We ran PET-MAD, by classical dynamics on GeNaO<sub>4</sub>Rh (P2<sub>1</sub>/m) (element: Na, temperature: 600, vacancies: 2) (remark: from a line fitted to a curved Arrhenius plot) and found that its Na diffusion activation energy E<sub>a</sub> (2% of Na sites vacant, MD with a universal MLIP) is 0.56 eV.